the gas-phase dissociative ionization e⁻ + WO2(OMe)2 → WO(OMe)2 + O⁺ + 2 e⁻ was studied in ωB97M-V//ωB97X-D3(BJ) (remark: not checked against measurements), where its thermodynamic energy threshold E_thr at 0 K equals 20.54 eV.
Within ωB97M-V//ωB97X-D3(BJ), the gas-phase dissociative ionization e⁻ + SiHFClBr → SiHFBr⁺ + Cl + 2 e⁻ (remark: not checked against measurements) is found to have a thermodynamic energy threshold E_thr at 0 K of 12.70 eV.
Within PBE0-D3(BJ)//ωB97X-D3(BJ), the electron-attachment-induced fragmentation of vapor-phase TiF₄(C₂H₄) into TiF₃(C₂H₄)⁻ and neutral F (remark: not checked against measurements) is found to have a thermodynamic energy threshold E_thr at 0 K of 3.21 eV.
Within PBE0-D3(BJ)//ωB97X-D3(BJ), the process CoH(g) + e⁻ → Co⁺(g) + H(g) + 2e⁻ (remark: not checked against measurements; the double hybrid and the other functionals disagree) is found to have a thermodynamic energy threshold E_thr at 0 K of 10.12 eV.
Within PBE0-D3(BJ)//ωB97X-D3(BJ), the gas-phase ion-pair formation e⁻ + AlMe2(CF3) → AlMe(CF3)⁺ (rearranged) + CH3⁻ + e⁻ (remark: not checked against measurements) is found to have a thermodynamic energy threshold E_thr at 0 K of 9.53 eV.
Within CCSD(T)//ωB97X-D3(BJ), the gas-phase DEA pathway from C₃F₆ to the fragment anion CF₃⁻ and its neutral counterpart C₂F₃ (parent molecule: hexafluoropropene) (remark: not checked against measurements) is found to have a thermodynamic energy threshold E_thr at 0 K of 2.95 eV.
Within PBE0-D3(BJ)//ωB97X-D3(BJ), the gas-phase dissociative ionization e⁻ + Zr(OMe) → Zr + OCH3⁺ (rearranged) + 2 e⁻ (remark: not checked against measurements; an atom's spin-orbit lowering may be too small) is found to have a thermodynamic energy threshold E_thr at 0 K of 12.07 eV.
Within CCSD(T)//ωB97X-D3(BJ), the dissociative attachment process e + AlH(SiH₃) → H⁻ + Al(SiH₃) in the gas phase (remark: not checked against measurements) is found to have a thermodynamic energy threshold E_thr at 0 K of 1.41 eV.
Within r²SCAN-D4//ωB97X-D3(BJ), the gas-phase dissociative electron attachment e⁻ + SnH2Et2 → SnHEt2⁻ + H (remark: not checked against measurements) is found to have a thermodynamic energy threshold E_thr at 0 K of 1.48 eV.
Within r²SCAN-D4//ωB97X-D3(BJ), the gas-phase dissociative electron attachment e⁻ + AlMe(NHMe) → Al(NHMe) + CH3⁻ (remark: not checked against measurements) is found to have a thermodynamic energy threshold E_thr at 0 K of 1.93 eV.
Within CCSD(T)//ωB97X-D3(BJ), the gas-phase EI fragmentation InFI + e⁻ → [InI]⁺ + F + 2e⁻ (remark: not checked against measurements) is found to have a thermodynamic energy threshold E_thr at 0 K of 11.63 eV.
the electron-induced dipolar dissociation of gaseous TaF₂ into F⁻ and TaF⁺ was studied in B2GP-PLYP-D3(BJ)//ωB97X-D3(BJ) (remark: not checked against measurements; a ground state's spin is unsure), where its thermodynamic energy threshold E_thr at 0 K equals 10.83 eV.
the gas-phase dissociative ionization e⁻ + NHtBu → tBu + NH⁺ + 2 e⁻ (parent molecule: tert-butylaminyl radical) was studied in B2GP-PLYP-D3(BJ)//ωB97X-D3(BJ) (remark: not checked against measurements; a ground state's spin is unsure), where its thermodynamic energy threshold E_thr at 0 K equals 16.72 eV.
the gas-phase dissociative electron attachment e⁻ + PH2(SMe) → PH(SMe)⁻ + H was studied in CCSD(T)//ωB97X-D3(BJ) (remark: not checked against measurements), where its thermodynamic energy threshold E_thr at 0 K equals 1.81 eV.
the gas-phase dissociative electron attachment e⁻ + SnCp(OH) → Sn(OH) + Cp⁻ was studied in ωB97M-V//ωB97X-D3(BJ) (remark: not checked against measurements), where its thermodynamic energy threshold E_thr at 0 K equals 0.86 eV.
Within CCSD(T)//ωB97X-D3(BJ), the gas-phase DEA pathway from ZnH(NH₂) to the fragment anion NH₂⁻ and its neutral counterpart ZnH (remark: not checked against measurements) is found to have a thermodynamic energy threshold E_thr at 0 K of 3.02 eV.